{"formula": "tetragonal AlPd3", "sg": "P4/mbm", "xc": "EAM (force field)", "remark": "doubtful", "elastic Debye temperature [K]": 290.7}
{"formula": "orthorhombic PdRhScY", "sg": "Imm2", "xc": "PET-MAD-S 1.6 (machine-learned potential)", "elastic Debye temperature [K]": 259.4}
{"formula": "orthorhombic ordered InAs0.5Sb0.5", "sg": "Pmc2_1", "xc": "r2SCAN", "elastic Debye temperature [K]": 220.9}
{"formula": "LuTeH", "sg": "P-6m2", "xc": "PBEsol", "elastic Debye temperature [K]": 323.6}
{"formula": "monoclinic CuYCaTe3", "sg": "P2_1/m", "xc": "PBEsol", "elastic Debye temperature [K]": 188.0}
{"formula": "triclinic Hg2ZnSe3", "sg": "P1", "xc": "PET-OMat-S+D3(BJ) (machine-learned potential)", "elastic Debye temperature [K]": 175.2}
{"formula": "orthorhombic Zn3Ca2Ge", "sg": "Pmc2_1", "xc": "PBEsol", "elastic Debye temperature [K]": 335.3}
{"formula": "TiVO4", "sg": "C2/m", "xc": "PBEsol", "elastic Debye temperature [K]": 594.1}
{"formula": "orthorhombic SnRu5Sc6", "sg": "Immm", "xc": "PBEsol", "elastic Debye temperature [K]": 378.1}
{"formula": "monoclinic Ag2USr2S5", "sg": "C2/m", "xc": "MACE-MPA-0 (machine-learned potential)", "elastic Debye temperature [K]": 225.3}
{"formula": "PtNi2B", "sg": "Cmcm", "xc": "PBEsol", "elastic Debye temperature [K]": 352.4}
{"formula": "orthorhombic Ni3Ru4Mo", "sg": "Pmm2", "xc": "PBEsol", "elastic Debye temperature [K]": 460.0}
{"formula": "orthorhombic AlCu5Ni6", "sg": "Immm", "xc": "PBEsol", "elastic Debye temperature [K]": 437.9}
{"formula": "rhombohedral Ga2PtBa", "sg": "R-3m", "xc": "PBEsol", "elastic Debye temperature [K]": 215.4}
{"formula": "orthorhombic PbBa2F6", "sg": "Immm", "xc": "r2SCAN", "elastic Debye temperature [K]": 259.6}
{"formula": "orthorhombic In4AuIrSr2", "sg": "Amm2", "xc": "PBEsol", "elastic Debye temperature [K]": 206.2}